DFT results

## RuMnSrP2 (I-4m2, tetragonal)
hybrid DFT (HSE06) results
theoretical band gap: 0.0 eV

## C13H6CrO5 (P-1, triclinic)
r2SCAN+rVV10 shifted to the HSE06 gap results
theoretical onset above band gap: 0.06 eV
onset of direct absorption at 10 per μm: 2.16 eV
efficiency of an ideal solar cell 0.5 μm thick by direct absorption: 13.9 %

## Tb3CuSiSe7 (P63)
DFT (r2SCAN) results
mean Bader basin volume (Tb): 17.0 Å³
mean Bader basin volume (Cu): 14.1 Å³
mean Bader basin volume (Si): 7.8 Å³
mean Bader basin volume (Se): 29.3 Å³

## Al3Te3I (Pnma, orthorhombic)
DFT (r2SCAN) results
r2SCAN gap without the coupling: 2.22 eV

## PdMgRbF6 (Imma, orthorhombic)
DFT (r2SCAN) results
nearest neighbours (Mg–F): 1.90 Å
nearest neighbours (Pd–F): 1.96 Å
nearest neighbours (Rb–F): 2.94 Å

## HfCa2S4 (Cmmm, orthorhombic)
DFT (r2SCAN) results
quadrupole coupling size (Hf): 496 MHz
highest NQR line (Hf): 98.1 MHz

## Al3IrRh2 (P4/mmm, tetragonal)
DFT (r2SCAN) results
nearest neighbours (Rh–Al): 2.58 Å
nearest neighbours (Ir–Al): 2.59 Å

## InBa2TeSe5 (Cmc21, orthorhombic)
r2SCAN+rVV10 results
mean Bader basin volume (Ba): 27.3 Å³
mean Bader basin volume (In): 20.4 Å³
mean Bader basin volume (Te): 26.3 Å³
mean Bader basin volume (Se): 34.5 Å³